First-principles data

We ran PET-OMat-S+D3(BJ) (machine-learned potential) on V_I^0 in ordered Cs0.75Rb0.25Br0.5I0.5 (space group R-3m) (32-site supercell, all Δμ = 0 relative to the elemental phases) and found that its E_form is 3.50 eV.